Calculated properties

Task: estimate the DFT (r2SCAN) result for LaRhPtP (P4/nmm).
Answer: absorption of a small sphere in water (400 to 700 nm) 11 μm²/μm³ and absorption of a small sphere in water (700 to 1350 nm) 7.9 μm²/μm³

Task: estimate the DFT (r2SCAN) result for MgNiIn2 (Cmcm).
Answer: reflectance (450 nm) 66 %, reflectance (550 nm) 57 %, reflectance (633 nm) 54 % and reflectance (650 nm) 54 %

Q: What does DFT (r2SCAN) give for CuMgCa2 (#63)?
A: The states at the Fermi level per eV per atom of its element (Ca 3d) is 0.78 and the states at the Fermi level per eV per atom of its element (Cu 3d) is 0.062.

Task: estimate the DFT (r2SCAN) result for Zn3Pd2Ca2 (#12).
Answer: elastic constant (C44) 44.7 GPa, elastic constant (C55) 28.4 GPa, elastic constant (C66) 24.9 GPa, elastic constant (C15) 3.9 GPa, elastic constant (C25) 7.2 GPa and elastic constant (C35) 15.7 GPa

Task: estimate the r2SCAN+rVV10 result for BeHg3Te4 (#121).
Answer: gap slope with pressure 70.2 meV/GPa, calculated gap slope with log volume -3.33 eV, calculated least direct gap slope with log volume -3.33 eV and hydrostatic bulk modulus 47.4 GPa

Q: What does DFT (r2SCAN) give for AlMn4Ta3 (#123)?
A: The mean interband ε2 from 800 to 2500 nm is 31.

Q: What does DFT (r2SCAN) give for FeCaSi3 (#107)?
A: The absorption of a small sphere in water (400 to 700 nm) is 17 μm²/μm³ and the absorption of a small sphere in water (700 to 1350 nm) is 5.0 μm²/μm³.

Q: What does DFT (r2SCAN) give for Sn2Li6O7 (#2)?
A: The mean electron mass is 0.47 m_e.

Task: estimate the DFT (r2SCAN) result for AuSbS (#198).
Answer: electrons per atom (filled shells, S 3p) 4.7 and band centre from the Fermi level (filled shells, S 3p) -4.18 eV

Task: estimate the r2SCAN+rVV10 result for C12H26Cl2N2O4Pd (#2).
Answer: mean Bader basin volume (N) 9.0 Å³, mean Bader basin volume (H) 5.8 Å³, mean Bader basin volume (Pd) 16.2 Å³, mean Bader basin volume (C) 7.3 Å³, mean Bader basin volume (O) 13.0 Å³ and mean Bader basin volume (Cl) 29.5 Å³

Q: What does r2SCAN+U give for Ni2Li3SbO6 (#12)?
A: The elastic constant (C11) is 287 GPa, the elastic constant (C12) is 92.5 GPa, the elastic constant (C13) is 44.3 GPa, the elastic constant (C22) is 291 GPa, the elastic constant (C23) is 43.9 GPa and the elastic constant (C33) is 196 GPa.

Task: estimate the DFT (r2SCAN) result for ZrY (#57).
Answer: states at the Fermi level 0.89 per eV per atom

Q: What does DFT (r2SCAN) give for OsNbB (#55)?
A: The plasma frequency is 2.79 eV, the rms Fermi velocity is 3.33 ×10⁵ m/s, the resistivity times mean free path is 21.9 ×10⁻¹⁶ Ω m², the lowest plasma frequency is 1.66 eV, the highest plasma frequency is 3.87 eV and the resistivity times mean free path along best axis is 11.4 ×10⁻¹⁶ Ω m².

Q: What does DFT (r2SCAN) give for CuYSb2 (#129)?
A: The interband ε2 (0.5 eV) is 20, the interband ε2 (0.75 eV) is 19, the interband ε2 (1 eV) is 17, the interband ε2 (1.25 eV) is 16, the interband ε2 (1.5 eV) is 16 and the interband ε2 (2 eV) is 17.

Q: What does DFT (r2SCAN) give for LaPt6Ge3Si (P-6m2)?
A: The absorption of a small sphere in water (400 to 700 nm) is 14 μm²/μm³ and the absorption of a small sphere in water (700 to 1350 nm) is 5.8 μm²/μm³.

Q: What does DFT (r2SCAN) give for GdCrON (Pca21)?
A: The mean Bader charge (Gd) is 1.87 e, the mean Bader charge (Cr) is 1.15 e, the mean Bader charge (O) is -1.40 e and the mean Bader charge (N) is -1.63 e.

Task: estimate the r2SCAN+rVV10 result for C11H21AuCl4N2 (#36).
Answer: mean electron mass 2.10 m_e

Task: estimate the DFT (r2SCAN) result for BiK3F6 (#14).
Answer: electrons per atom (filled shells, K 3p) 6.0, band centre from the valence band top (filled shells, K 3p) -11.06 eV, electrons per atom (filled shells, Bi 6s) 1.8, band centre from the valence band top (filled shells, Bi 6s) -7.07 eV, electrons per atom (filled shells, Bi 6p) 1.0 and band centre from the valence band top (filled shells, Bi 6p) -3.77 eV

Q: What does DFT (r2SCAN) give for AuKO2 (#47)?
A: The mean electron mass is 0.85 m_e.

Q: What does r2SCAN+rVV10 give for NaRbCsAs (#186)?
A: The nearest neighbours (Na–As) is 3.12 Å, the nearest neighbours (Rb–Na) is 3.61 Å and the nearest neighbours (Cs–As) is 3.69 Å.

Q: What does DFT (r2SCAN) give for V5CuK4O15Cl (#75)?
A: The shear modulus is 22.1 GPa, the Young's modulus is 56.4 GPa, the Poisson ratio is 0.28, the density is 2.91 g/cm³, the hydrostatic bulk modulus is 31.5 GPa and the universal anisotropy index is 2.3.

Q: What does DFT (r2SCAN) give for Sc4MgSnC2 (P-6m2)?
A: The net moment is 0.00 μB/atom.

Task: estimate the r2SCAN+rVV10 result for C15H18N2O5 (#2).
Answer: mean Bader basin volume (C) 9.5 Å³, mean Bader basin volume (H) 4.6 Å³, mean Bader basin volume (O) 17.6 Å³ and mean Bader basin volume (N) 14.3 Å³

Q: What does r2SCAN+rVV10 give for Rb2PbTh2Te6 (C2/m)?
A: The electron mass (at 5° from [101]) is 1.0 m_e, the electron mass (along b) is 1.6 m_e and the electron mass (at 2° from [10−1]) is 2.1 m_e.